monoclinic zirconia, Si atom occupying a Zr lattice site next to a Ge atom occupying a Zr lattice site, charge -2, atom: O with 1 Si at 1.62 Å and 1 Zr at 2.23 Å, 1.6 Å from the defect by HSE06 ΔSCF on r²SCAN geometries (remark: such values missed their lab check) → O 1s core-level shift relative to the same site in the perfect crystal -0.06 eV, ΔEB(O 1s) relative to the perfect-crystal O site average -0.31 eV
a-Al₂O₃ on a-InGaZn₄O₇, O atom (bonded to 2 Al at 1.77 to 1.79 Å and 1 In at 2.09 Å; bonded to the added In; 0.1 Å into the amorphous Al2O3 from the interface) at In on Al's site (charge 0; 0.9 Å into the amorphous Al2O3 from the interface) in a stack by r²SCAN ΔSCF on HSE06 geometries (remark: atoms' shifts narrowly missed their lab check; one small model of the interface) → O 1s XPS peak shift toward higher binding energy from the average position inside the amorphous Al₂O₃ before the defect is introduced 0.60 eV
amorphous multicomponent oxide with In, Ga and Zn cations in a mole ratio of 5:1:6, O atom (of a hydroxyl; neighbours Zn at 1.99 Å (which has 5 O), Zn at 2.05 Å (4 O); H at 0.969 Å; 0.97 Å from the defect) at interstitial H (charge -1; as a hydroxyl; nearest metals Zn at 2.3 Å, Zn at 2.4 Å, Zn at 2.5 Å, In at 2.5 Å and Zn at 2.8 Å) by HSE06 ΔSCF on r²SCAN geometries (remark: a learned potential made the glass; it may ionize in a larger cell; metals trap two of the electrons, and in HSE06 such forms are almost never as stable as charge +1; without the cell's charged background, about 0.2 eV higher per unit of positive charge) → O 1s core-level binding energy shift relative to the O average in the defect-free film 0.42 eV
amorphous GaZnO_x (Ga/Zn = 1/1), O atom (neighbours Ga at 1.79 Å (which has 4 O), Ga at 1.84 Å (4 O), Zn at 2.00 Å (5 O); 3.18 Å from the defect) at an O vacancy holding one H (charge +1; as H on metal; the missing O was bonded to 2 Ga and 1 Zn; nearest metals Ga at 1.8 Å, Zn at 2.1 Å, Ga at 2.8 Å, Zn at 2.9 Å and Ga at 3.2 Å) by HSE06 ΔSCF on r²SCAN geometries (remark: not checked against measurements; a learned potential made the glass; without the cell's charged background, about 0.2 eV higher per unit of positive charge) → O 1s core-level binding energy shift relative to the O average in the defect-free film 0.57 eV
a-HfO₂ on a-InGaZn₄O₇, O atom (bonded to 1 Ga at 1.96 Å and 3 Zn at 1.98 to 2.15 Å; 2.4 Å from the defect's centre; 4.3 Å into the amorphous InGaZn4O7 from the interface) at an O vacancy (charge 0; 2.0 Å into the amorphous InGaZn4O7 from the interface) in a stack by r²SCAN ΔSCF on HSE06 geometries (remark: atoms' shifts narrowly missed their lab check; one small model of the interface; includes a wider rearrangement of the stack; atoms move off their sites) → O 1s XPS peak shift toward higher binding energy from the average position inside the amorphous InGaZn₄O₇ before the defect is introduced 0.54 eV
amorphous In-Ga-Zn oxide (In:Ga:Zn = 1:3:6), O atom (neighbours Zn at 1.89 Å (which has 4 O), Zn at 1.91 Å (4 O), Ga at 2.15 Å (4 O), In at 2.44 Å (4 O); 3.12 Å from the defect) at an O vacancy holding one H (charge -1; as H on metal; the missing O was bonded to 1 In, 1 Ga and 2 Zn; nearest metals Zn at 1.9 Å, Zn at 2.0 Å, Ga at 2.0 Å, In at 2.2 Å and Zn at 2.8 Å) by HSE06 ΔSCF on r²SCAN geometries (remark: not checked against measurements; a learned potential made the glass; it may ionize in a larger cell; metals trap two of the electrons, and in HSE06 such forms are almost never as stable as charge +1; without the cell's charged background, about 0.2 eV higher per unit of positive charge) → O 1s core-level binding energy shift relative to the O average in the defect-free film -1.39 eV
SiO2 on relaxed Si0.25Ge0.75(001), O atom (bonded to 2 Si at 1.60 to 1.66 Å with an angle of 134°; 3.4 Å from the defect's centre; 1.5 Å into the amorphous SiO2 from the interface) at a Ge dangling bond (backed by two Ge and one Si) (charge -1; 0.3 Å into the Si0.25Ge0.75 from the interface) in a stack by HSE06 ΔSCF (remark: atoms' shifts narrowly missed their lab check; one small model of the interface; the alloy is an ordered stand-in) → O 1s XPS peak shift toward higher binding energy from the average position inside the amorphous SiO₂ before the defect is introduced -1.52 eV
(101) face of alpha-cristobalite SiO₂ carrying 4.9 hydroxyls per square nanometre as single silanols, O atom (in C2CoNO3; bonded to N; accepting an H bond from O) of the adsorbed product of the step Co(CO)3(NO) → Co(CO)2(NO)* + CO, areal coverage of 0.61 per square nanometer by r²SCAN ΔSCF on r²SCAN+rVV10 geometries (remark: not checked against measurements; the product may have lower forms) → O 1s XPS chemical shift referenced to the O atom bonded to N in the free Co(CO)₃(NO) molecule -1.27 eV, initial-state contribution to the O 1s core-level shift relative to O bonded to N in gas-phase Co(CO)₃(NO) -0.70 eV, final-state term of ΔBE(O 1s) vs. gas-phase Co(CO)₃(NO) (reference O bonded to N) -0.57 eV
a-HfO₂ on a-InGa₃Zn₂O₈, O atom (bonded to 1 Ga at 1.98 Å and 3 Hf at 2.19 to 2.35 Å; 2.2 Å from the defect's centre; 1.4 Å into the amorphous HfO2 from the interface) at an O vacancy (charge +2; 2.0 Å into the amorphous HfO2 from the interface) in a stack by PBEsol ΔSCF on HSE06 geometries (remark: atoms' shifts narrowly missed their lab check; one small model of the interface) → O 1s BE shift vs. the same atom without the defect 0.27 eV, initial-state contribution to the O 1s core-level shift relative to the same atom without the defect 0.43 eV, final-state contribution to the O 1s core-level shift relative to the same atom without the defect -0.16 eV
amorphous InGaO_x (In/Ga = 1/1), O atom (neighbours Ga at 1.84 Å (which has 4 O), In at 2.08 Å (5 O), In at 2.14 Å (5 O); 3.66 Å from the defect) at an O vacancy (charge +2; the missing O was bonded to 1 In and 2 Ga; nearest metals Ga at 1.7 Å, Ga at 1.8 Å, In at 2.1 Å, Ga at 2.9 Å and Ga at 3.2 Å) by HSE06 ΔSCF on r²SCAN geometries (remark: not checked against measurements; a learned potential made the glass; includes a lasting rearrangement of the glass; without the cell's charged background, about 0.2 eV higher per unit of positive charge) → O 1s core-level binding energy shift relative to the O average in the defect-free film 0.25 eV
bare Ti(0001), O atom (in C2H3O; bonded to C, and to 3 Ti of the surface) of reacted acetic acid (split into C2H3O (on Ti) and OH (on Ti)), coverage 0.84 per nm² by RPBE ΔSCF on r²SCAN+rVV10 geometries (remark: not checked against measurements; other products may be lower) → O 1s BE shift (after adding the work function of the surface without adsorbates, reference: O attached to C in AcOH vapor) -1.60 eV
hydroxylated α-Al₂O₃(0001) (15.3 bridging OH/nm²), O atom (in C2H6AlO; bonded to C and Al; accepting an H bond from O) of the adsorbed product of the step O-AlMe2* + H2O2 → O-AlMe(OMe)* + H2O (earlier: AlMe3 monomer binds at O-H and loses Me as CH4), areal coverage of 0.73 per square nanometer by HSE06 ΔSCF on r²SCAN+rVV10 geometries (remark: not checked against measurements; the product may have lower forms) → O 1s binding energy shift relative to the O atom bonded to H and O in gas-phase H₂O₂ -5.50 eV